* AlReO5 in Cc: DFT (r2SCAN) E_form -2.18 eV/atom